PBE predicts that GaBO$_2$S (space group Ima2) has an electron band mass of 0.36 m0. GLLB-SC predicts that AlN (space group P6$_3$/mmc) has an electron band mass of 0.34 m0. r2SCAN predicts that HfWO$_5$ (space group C2) (+2.4% (100) biaxial strain) has an electron band mass of 2.28 m0. r2SCAN gives ordered Sn$_{0.2}$Si$_{0.8}$C (space group I-4m2) an electron band mass of 0.30 m0. PBEsol predicts that Na$_2$H$_8$AsPO$_{10}$ (space group Pm) has an electron band mass of 0.67 m0. PBE predicts that AlSb (space group F-43m) (+2% biaxial strain in the (001) plane) (remark: doubtful) has an electron band mass of 0.31 m0. In the lab, unstrained AlSb (F-43m) shows an electron mass of 0.3 m_e (optical). WC gives Ruddlesden-Popper Sr$_2$TiO$_4$ (space group I4/mmm) (at a pressure of 4 GPa) (remark: doubtful) an electron band mass of 0.57 m0. PBE predicts that Li2Co3TaO8 (space group R-3m) (-2% uniaxial strain along [0001]) has an electron band mass of 1.09 m0. PBEsol predicts that Cs2SiF6 (space group Fm-3m) (on the lattice of Tl2SiF6) has an electron band mass of 0.48 m0. PBEsol predicts that ordered Ge$_{0.25}$Si$_{0.75}$O$_2$ (space group Pmmm) (-1.5% strain along the [001] axis, no transverse cell relaxation) has an electron band mass of 0.44 m0. PBE predicts that MgLaScO$_4$ (space group I4mm) has an electron band mass of 0.65 m0. MS2 gives ordered Ga$_{0.125}$Al$_{0.875}$As$_{0.5}$Sb$_{0.5}$ (space group Cm) (+3% (100) biaxial strain, out-of-plane dimension fixed) an electron band mass of 0.13 m0. r2SCAN gives Ga$_2$ScIn$_3$N$_6$ (space group C2) an electron band mass of 0.15 m0. PBE+D3(BJ) gives ordered In$_{0.25}$Ga$_{0.75}$Se (space group P3m1) an electron band mass of 0.09 m0. PBE predicts that HfZr3S8 (space group P1) has an electron band mass of 0.67 m0. LAK predicts that Pb$_2$ZrSnO$_6$ (space group Cm) (-1.2% (001) biaxial strain) has an electron band mass of 0.35 m0. PBE predicts that Pb2HfZrO6 (space group P4/mmm) (on the lattice of Pb2HfTiO6) has an electron band mass of 0.25 m0. PBE gives ordered SrBiO$_2$Br$_{0.5}$Cl$_{0.5}$ (space group Amm2) (-0.75% (001) biaxial strain) (remark: doubtful) an electron band mass of 0.63 m0. rev-vdW-DF2 predicts that ordered W$_{0.5}$Mo$_{0.5}$Te$_2$ (space group P-6m2) has an electron band mass of 0.47 m0. PBEsol+D3 gives AuAsSSe (space group R3m) (at a pressure of 3 GPa) an electron band mass of 0.20 m0. r2SCAN gives tetragonal PbTiO3 (space group P4mm) (-2.4% biaxial strain in the (110) plane) (remark: doubtful) an electron band mass of 0.85 m0. PBEsol gives ordered K$_{0.5}$Na$_{0.5}$AlTe$_2$ (space group I422) an electron band mass of 0.30 m0. PBE+D3(BJ) predicts that ScInTe3 (space group P3m1) (remark: doubtful: the gap is so narrow that the bands may be inverted) has an electron band mass of 0.44 m0. PBE predicts that epsilon-Ag$_2$V$_4$O$_{11}$ (under uniaxial strain of +3% in the [001] direction) (remark: doubtful) has an electron band mass of 1.48 m0.